First-principles data

Formula	Symmetry	System	Method	Remark	¹¹⁵In isotropic hyperfine constant [MHz]	Axial component of the ¹¹⁵In hyperfine tensor, (A∥ − a_iso)/2 [MHz]
bixbyite In₂O₃	-	defect pair of O-site N and In-site Ga, charge +2, spin 1/2, on the In site with 6 O at a mean 2.19 Å, about C1 symmetry, nucleus: In with 5 O at 2.16 to 2.18 Å and 1 N at 2.54 Å, 2.54 Å from the atom with the most spin	PBEsol on HSE06 geometries	the isotropic part lacks core polarization	-69.3	-1.45
zinc-blende InP	No. 216	defect pair of a missing P atom and In-site Sn, charge +1, spin 1/2, about Cs symmetry, nucleus: In with 4 P at 2.55 to 2.57 Å, 7.27 Å from the atom with the most spin, mean of 2 alike	r²SCAN on HSE06 geometries	this charge is never the stable one; the isotropic part lacks core polarization; in a test radical the isotropic part was over 25% off the all-electron value	89.7	4.86
monoclinic HfO₂	No. 14	defect pair of O-site N and Hf-site In, charge +1, spin 1/2, on the O site with 3 Hf at a mean 2.08 Å, about C1 symmetry, nucleus: In with 6 O at 2.09 to 2.31 Å, part of the defect, 3.1 Å from the atom with the most spin	DD-PBE0 on HSE06 geometries	the isotropic part lacks core polarization	1.47	0.45
Ga1 In1 O4 Zn1	No. 10	Ga-site Tc, Ga and Zn ordered in rows, charge 0, spin 2, about Cs symmetry, nucleus: In with 6 O at 2.14 to 2.22 Å, 3.64 Å from the atom with the most spin, mean of 2 alike	PBEsol on HSE06 geometries	the isotropic part lacks core polarization	35.0	1.23